DFT results

| Compound | Symmetry | System | Functional | Result |
|---|---|---|---|---|
| monoclinic Al5NiCo | Cm, No. 8 | - | SOGGA11 | density of states within about 0.4 eV of the Fermi level 0.500 states/eV per atom; spin polarisation near the Fermi level -7.73 %; largest spin moment on one atom 0.465 μB |
| rhombohedral Zr6BI12 | R-3, No. 148 | B_i^{0}, 38-atom cell | PBEsol | density of states within about 0.4 eV of the Fermi level 0.320 states/eV per atom |